DFT results

Formula & Space group & Case & Method & Result \\
\hline
monoclinic Zn$_{5}$BeS$_{3}$Se$_{3}$ & Cm, No. 8 & neutral Be$_{\mathrm{i}}$, pure-element reservoirs, 36-atom supercell & DFT (r2SCAN) & formation energy 3.26 eV \\
L12 Rh$_{3}$Nb & - & Ca$_{\mathrm{Nb}}$, with 12.5% calcium & DFT (PBEsol) & density of states within about 0.4 eV of the Fermi level 0.692 states/eV per atom \\
orthorhombic Co$_{12}$W$_{2}$TaTi & Amm2, No. 38 & neutral V$_{\mathrm{Co}}$ (site 2 of 6), 32-atom host supercell & DFT (r2SCAN) & mean outward shift of the defect site's first shell of neighbours -0.008 Å; largest shift of a host atom 0.096 Å \\
hexagonal Fe$_{6}$SiGe$_{2}$ & P$\bar{6}$2m, No. 189 & - & SCAN & theoretical band gap 0.00 eV \\